bixbyite In2O3 (Ia-3), Cl on O's site, charge +1, C1 symmetry by PBEsol at r²SCAN's lattice => average Cl–In bond length over 2 bonds to the defect Cl 2.445 Å